{"formula": "baddeleyite-type hafnium dioxide", "case": "interstitial B atom (B(i)), lowest formation energy configuration for each q", "xc": "hybrid DFT (HSE06)", "remark": "not checked against measurements", "ε(1+/1-) − E_v [eV]": 4.89, "rate of change with pressure of E_T − E_V for the (+1/-1) level [meV/GPa]": -3, "∂(E_CBM − ε(+1/-1))/∂P [meV/GPa]": 4}
{"formula": "pristine Mo(110) surface", "case": "reaction BH3 → BH2* + H* (dissociative adsorption), in-plane supercell area 1.12 nm²", "xc": "r2SCAN+rVV10", "Bader charge of the reacting B atom at the transition state [e]": 0.61, "Bader charge of the reacting H atom at the transition state [e]": -0.39}
{"formula": "SrPtAs", "sg": "P63/mmc, No. 194", "measured": "a = 4.246, c = 8.967 Å (modified Ni2In type)", "xc": "DFT (r2SCAN)", "a [Å]": 4.262, "lattice parameter c [Å]": 9.034}
{"formula": "H3O⁺-assisted cleavage of the Si–O bond by HF in water for the Si(OH)F2-OSiH3 cluster model of SiO2", "case": "extra explicit H2O: 3, etchant: 1 mol/L, preassociated, mechanism: associative", "xc": "ωB97M-V/C-PCM//B3LYP-D4", "remark": "this method missed its lab check", "free energy of activation ΔG_act (25 °C, max. rise from reactants or any prior minimum) [kJ/mol]": 58.2, "base-10 logarithm of the per-bond Eyring rate in s⁻¹ at 25 °C and a pre-associated etchant concentration of 1 mol L⁻¹": 2.6}
{"formula": "O interstitial in amorphous InGaZnO4", "case": "at a site where it rests at charge 0 as a peroxide ion, with O bonded to Ga at 2.04 Å, Zn at 2.16 Å, In at 2.27 Å, and O bonded to Ga at 2.06 Å, Ga at 2.15 Å, In at 2.42 Å, Fermi level at the conduction band minimum, against ½O2", "xc": "HISS", "remark": "a learned potential made the glass; not checked against measurements, and a related check on crystals missed; one site in one model", "E^f (q = 0) [eV]": 0.84, "E^f (q = -2) [eV]": -1.78}
{"formula": "reaction SbF2Cl(g) + e⁻ → SbFCl⁺(g) + F⁻(g) + e⁻", "xc": "r2SCAN-D4//ωB97X-D3(BJ)", "remark": "not checked against measurements", "minimum energy thermochemically required for the reaction at 0 K [eV]": 10.01}
{"formula": "hafnium triiodide (HfI3)", "sg": "P63/mcm, No. 193", "case": "r2SCAN-optimized geometry", "xc": "r2SCAN + SOC", "remark": "without dispersion, so weakly bound layers or chains may lie too far apart", "specific Sharvin conductance, (0001) plane [×10¹⁵ S/m²]": 0.176, "specific Sharvin conductance, (10-10) plane [×10¹⁵ S/m²]": 0.0382, "specific Sharvin conductance, (11-20) plane [×10¹⁵ S/m²]": 0.0378, "specific Sharvin conductance, (10-11) plane [×10¹⁵ S/m²]": 0.136}
{"formula": "gas-phase dissociative electron attachment e⁻ + BMe2(StBu) → BMe(StBu) + CH3⁻", "xc": "PBE0-D3(BJ)//ωB97X-D3(BJ)", "remark": "not checked against measurements", "minimum energy thermochemically required for the reaction at 0 K [eV]": 4.12}
{"formula": "gas-phase dissociative ionization e⁻ + Hdmap → CH3CH(CH2)OH + NMe2⁺ + 2 e⁻", "case": "parent molecule: 1-dimethylamino-2-propanol", "xc": "CCSD(T)//ωB97X-D3(BJ)", "remark": "a ground state's spin is unsure; the ion is taken intact, though it has a lower isomer", "minimum energy thermochemically required for the reaction at 0 K [eV]": 12.43}
{"formula": "amorphous Ga-Zn oxide (Ga:Zn = 5:1)", "case": "O atom (bonded to 3 Ga at 1.86 to 1.93 Å) (the 2nd highest in coupling of 3 such), defect-free, quenched sample 1", "xc": "HSE06 on r2SCAN geometries", "remark": "such values missed their lab check; a learned potential made the glass", "¹⁷O quadrupolar coupling constant C_Q [MHz]": 6.37}
{"formula": "cleavage of hydrogen from surface-bound AlH2Br, with AlHBr and H both staying adsorbed, on Al3Ti(110) terminated by aluminum", "xc": "optB88-vdW//rev-vdW-DF2", "remark": "the same calculation in rev-vdW-DF2 missed its lab check", "barrier height from the adsorbed reactant to the transition state [eV]": 0.43, "transition-state level on the energy profile, with the gas-phase reactant as zero [eV]": -1.47}
{"formula": "HfO2 (polar orthorhombic Pca2₁) doped with Ba on 3.12% of the cation sublattice and charge-balanced by vacancies on 1.56% of O sites", "case": "(111) thin film, in-plane biaxial strain -1%, one Hf31BaO63 quasirandom supercell, homogeneous ferroelectric switching with the path passing through the tetragonal polymorph", "xc": "HSE06 on r2SCAN+rVV10 geometries", "calculated band gap (at the transition state) [eV]": 5.43}